Calculated properties

Compound; Method; Calculated minimum direct band gap [eV]; measured
tetragonal WMgSr₂O₆; GGA-PBE; 3.05; optical gap = 3.6 eV (onset of absorption, approximate)